First-principles data

Within r2SCAN+rVV10, La-doped rutile TiO2 with 2 La replacing Ti and 2 interstitial H per 8 formula units (most favorable arrangement found, cell and ions relaxed, space group P-1, axes referred to ideal rutile, a ≤ b) (remark: this method missed its lab check; the rutile cell is probably only metastable; the rutile cell is partly reconstructed; functionals disagree on whether it's polar; undoped rutile TiO2 comes out much too soft) is found to have a Δε_soft/ε_ion along b of 0.17.